Computed values

- RuNbB (space group Pmma, #51): r2SCAN meta-GGA compression modulus 288 GPa
- SnP₂O₃Cl₈ (space group P-1, #2): r²SCAN+rVV10 shifted to the HSE06 gap real part of the refractive index at 589 nm with the electric field 18° off the a axis 1.73, principal index of refraction at λ = 589 nm with vibration direction 49° from c 1.74, principal refractive index at 589 nm (39° from b) 1.76
- PdRhSb (space group P4/nmm, #129): r2SCAN meta-GGA ε1 at 633 nm -3.7, ε2 at 633 nm 26
- PtNiFeV (space group I-4m2, #119): r2SCAN meta-GGA compression modulus 196 GPa
- IrZr₂Sc (space group Immm, #71): r2SCAN meta-GGA DOS at EF with SOC 0.77 per eV per atom, cohesive energy with SOC 5.93 eV per atom
- Ag₃SF (space group C2/m, #12): r2SCAN meta-GGA average partial charge on silver by Bader partitioning 0.48 e, average partial charge on sulfur by Bader partitioning -0.68 e, average partial charge on fluorine by Bader partitioning -0.77 e
- La2Mg6Si3 (space group P-62m): r2SCAN meta-GGA V/N 23 Å^3/atom
- VAlCe₂O₆ (space group P2₁/c, #14): r²SCAN+U shifted to the HSE06 gap n∞ 2.09, ion-clamped dielectric constant 4.35, refractive index n (λ = 589 nm) 2.15, static electronic birefringence 0.054, birefringence at 589 nm 0.075, reciprocal dispersive power 17